First-principles data

According to HSE06-D3(BJ)//r²SCAN+rVV10, the etch step HF(g) → F (on 1 Hf) + H (on 1 O) (HF splitting its H-F bond, starting over Hf and O) on amorphous HfO2 with 6.7 OH per nm² (1.19 nm² cell) (remark: not checked against measurements; one patch of a glass that a learned potential made; other bonds change too) has an E(lowest product found) − E(separated reactants) for the same dissociation (product bonding may differ from the equation) of -1.04 eV. At the r²SCAN+rVV10 level, the etch step *ZnF + HCl(g) → *ZnF-Cl + H (on 1 F) (HCl splitting its H-Cl bond) on fluorinated wurtzite ZnO(0001), with 5.6 bridging F per nm² (at a site with one O that starts bonded to Zn at 1.94, Zn at 2.01, Zn at 2.04 and Zn at 2.05 Å, 1.08 nm² cell) (remark: not checked against measurements; other bonds change too; the polar slab has an unscreened field) shows an energy of the same dissociation (from the separated reactants to its lowest product found, which may be bonded otherwise than in the equation) of -1.53 eV. At the RPBE//r²SCAN+rVV10 level, the etch step *AlF2 + HCl(g) → *AlF2-Cl + H (on 1 O) (HCl splitting its H-Cl bond) on a-Al2O3 surface at a coverage of 7.2 F nm⁻² (at a site with one Al that starts bonded to F at 1.65, F at 1.72, O at 1.79 and O at 1.82 Å, 1.11 nm² cell) (remark: not checked against measurements; one patch of a glass that a learned potential made; one site of one small amorphous model; other bonds change too; the surface is metastable, as it has a lower form) shows an energy of the same dissociation (from the separated reactants to its lowest product found, which may be bonded otherwise than in the equation) of -1.37 eV. According to HSE06-D3(BJ)//r²SCAN+rVV10, the etch step *TiF2 + HF(g) → *TiF2-F + H (on 1 O) (HF splitting its H-F bond) on (110)-oriented rutile TiO2 whose fluorinated surface holds 5.2 terminal and 5.2 bridging F ligands per square nanometre (at a site where one Ti atom starts bonded to O at 1.86, O at 1.90, O at 1.90, O at 2.02, F at 1.97, F at 1.97 Å, 1.15 nm² cell) (remark: not checked against measurements; other bonds change too; sensitive to the slab's thickness; the surface is metastable, as it has a lower form) has an E(lowest product found) − E(separated reactants) for the same dissociation (product bonding may differ from the equation) of -0.82 eV.